When Ni3RuSi8 in Pm-3m is calculated with r2SCAN meta-GGA, the N(E) within ~0.4 eV of E$_{F}$ is 0.200 states/eV per atom.